{"compound": "VHfCN", "space_group": "R3m, #160", "system": "-0.5% (0001) biaxial strain", "method": "DFT-PBEsol", "strain normal to the (0001) plane [%]": 0.329}
{"compound": "lithium hexafluorophosphate", "space_group": "R-3, #148", "system": "+2% (0001) biaxial strain", "method": "DFT-PBE", "strain normal to the (0001) plane [%]": -0.887}
{"compound": "K3NaTe2O6", "space_group": "P-3, #147", "system": "-2.4% (0001) biaxial strain", "method": "DFT-PBEsol", "strain normal to the (0001) plane [%]": 0.734}
{"compound": "Nb2C", "space_group": "P-3m1", "system": "+1% biaxial strain in the (0001) plane", "method": "DFT-PBEsol", "strain normal to the (0001) plane [%]": -0.611}
{"compound": "Li2TaNbS6", "space_group": "R3", "system": "-1% biaxial strain in the (0001) plane", "method": "DFT-PBE", "strain normal to the (0001) plane [%]": 0.727}
{"compound": "KPd2O3", "space_group": "R-3m, #166", "system": "-1% (0001) biaxial strain", "method": "DFT-PBE", "strain normal to the (0001) plane [%]": 0.660}
{"compound": "Al4HfZrC5", "space_group": "R3m", "system": "-3% biaxial strain in the (0001) plane", "method": "DFT (r2SCAN)", "strain normal to the (0001) plane [%]": 1.257}
{"compound": "TiWS3Se", "space_group": "P3m1, #156", "system": "-0.75% (0001) biaxial strain", "method": "PBE+D3(BJ)", "strain normal to the (0001) plane [%]": 0.262}
{"compound": "CaCuAlSb2", "space_group": "P3m1", "system": "+1.5% biaxial strain in the (0001) plane", "method": "DFT-PBEsol", "strain normal to the (0001) plane [%]": -1.395}
{"compound": "rhombohedral BTO", "system": "+1.5% (0001) biaxial strain", "method": "DFT-PBE", "strain normal to the (0001) plane [%]": -0.320}
{"compound": "1T-tantalum diselenide", "system": "-1.5% (0001) biaxial strain", "method": "PBE+D3(BJ)", "strain normal to the (0001) plane [%]": 0.860}
{"compound": "CoPdCu", "space_group": "P-3m1, #164", "system": "-0.75% (0001) biaxial strain", "method": "DFT-PBEsol", "remark": "doubtful", "strain normal to the (0001) plane [%]": 0.586}